* a-InGaZnO (In:Ga:Zn = 1:3:2), Zn atom (bonded to 4 O; to 3 O without the defect; 3.20 Å from the defect) at an O vacancy (charge +2; the missing O was bonded to 3 Ga; nearest metals Ga at 2.3 Å, Ga at 2.6 Å, Ga at 2.8 Å, Ga at 2.8 Å and Zn at 2.9 Å): HSE06 on r²SCAN geometries (remark: such values missed their lab check; a learned potential made the glass) zinc-67 quadrupolar coupling C_Q 38.2 MHz
* amorphous In-Zn-O with In:Zn = 1:3, Zn atom (bonded to 4 O; 3.70 Å from the defect) at an O vacancy holding one H (charge -1; as H on metal; the missing O was bonded to 1 In and 3 Zn; nearest metals Zn at 1.5 Å, Zn at 1.8 Å, In at 2.0 Å, Zn at 2.5 Å and Zn at 3.1 Å): HSE06 on r²SCAN geometries (remark: such values missed their lab check; a learned potential made the glass; it may ionize in a larger cell; metals trap two of the electrons, and in HSE06 such forms are almost never as stable as charge +1) zinc-67 quadrupolar coupling C_Q 22.2 MHz
* InGaZnO$_4$ in the amorphous phase, Zn atom (bonded to 5 O; 3.88 Å from the defect) at interstitial H (charge -1; as H on metal; nearest metals Ga at 1.6 Å, In at 2.5 Å, In at 2.8 Å, In at 3.1 Å and Ga at 3.2 Å): r2SCAN (remark: such values missed their lab check; a learned potential made the glass; usually not the lowest form at this charge) zinc-67 quadrupolar coupling C_Q 15.7 MHz, EFG asymmetry parameter η 0.05
* amorphous In-Zn-O with In:Zn = 1:5, Zn atom (bonded to 4 O; 3.76 Å from the defect) at interstitial H (charge -1; as H on metal; nearest metals Zn at 1.6 Å, Zn at 1.7 Å, Zn at 2.7 Å, Zn at 2.8 Å and In at 2.8 Å): r2SCAN (remark: such values missed their lab check; a learned potential made the glass; usually not the lowest form at this charge) zinc-67 quadrupolar coupling C_Q -28.5 MHz, EFG asymmetry parameter η 0.85
* a-InGaZnO (In:Ga:Zn = 1:1:4), Zn atom (bonded to 4 O; 2.62 Å from the defect) at interstitial H (charge -1; as H on metal; nearest metals Zn at 1.7 Å, In at 1.8 Å, Zn at 2.6 Å, Ga at 3.2 Å and Zn at 3.2 Å): HSE06 on r²SCAN geometries (remark: such values missed their lab check; a learned potential made the glass; usually not the lowest form at this charge) zinc-67 quadrupolar coupling C_Q 20.9 MHz
* a-InGaZnO (In:Ga:Zn = 2:3:1), Zn atom (neighbours O at 1.94, 1.94 and 1.98 Å; H at 1.62 Å; nearest metal Zn at 2.88 Å; 1.62 Å from the defect) at interstitial H (charge -1; as H on metal; nearest metals Zn at 1.6 Å, Ga at 1.9 Å, Zn at 2.3 Å, Ga at 2.8 Å and Ga at 3.0 Å): LAK on r²SCAN geometries (remark: such values missed their lab check; a learned potential made the glass; usually not the lowest form at this charge; the sign means little, as η is near 1) zinc-67 quadrupolar coupling C_Q -8.0 MHz, EFG asymmetry parameter η 0.96
* amorphous Ga-Zn-O with Ga:Zn = 2:1, Zn atom (bonded to 4 O at 1.87 to 2.08 Å), pristine, quenched model 2: LAK on r²SCAN geometries (remark: such values missed their lab check; a learned potential made the glass) zinc-67 quadrupolar coupling C_Q 25.8 MHz
* a-InGaZnO (In:Ga:Zn = 4:2:3), Zn atom (bonded to 4 O; 3.94 Å from the defect) at an O vacancy (charge 0; the missing O was bonded to 2 In and 2 Ga; nearest metals Ga at 1.5 Å, Ga at 1.9 Å, In at 2.4 Å, In at 2.5 Å and Zn at 3.5 Å): HSE06 on r²SCAN geometries (remark: such values missed their lab check; a learned potential made the glass; it may ionize in a larger cell) zinc-67 quadrupolar coupling C_Q 22.4 MHz
* a-InGaZnO (In:Ga:Zn = 5:1:3), Zn atom (bonded to 5 O; 3.06 Å from the defect) at interstitial H (charge -1; as H on metal; nearest metals In at 1.9 Å, In at 2.1 Å, Ga at 2.2 Å, Zn at 3.0 Å and Zn at 3.1 Å): r2SCAN (remark: such values missed their lab check; a learned potential made the glass; usually not the lowest form at this charge) zinc-67 quadrupolar coupling C_Q 12.5 MHz, EFG asymmetry parameter η 0.42
* a-InGaZnO (In:Ga:Zn = 1:2:1), Zn atom (bonded to 5 O at 1.95 to 2.33 Å), pristine, quenched model 1: HSE06 on r²SCAN geometries (remark: such values missed their lab check; a learned potential made the glass) zinc-67 quadrupolar coupling C_Q 15.3 MHz
* a-InGaZnO (In:Ga:Zn = 3:1:2), Zn atom (bonded to 4 O at 1.92 to 1.99 Å), pristine, quenched model 7: r2SCAN (remark: such values missed their lab check; a learned potential made the glass) zinc-67 quadrupolar coupling C_Q 9.2 MHz, EFG asymmetry parameter η 0.49
* amorphous In-Zn oxide (In:Zn = 1:2), Zn atom (bonded to 4 O at 1.95 to 2.11 Å), defect-free, quenched sample 1: r²SCAN with semicore states (remark: such values missed their lab check; a learned potential made the glass) zinc-67 quadrupolar coupling C_Q 22.9 MHz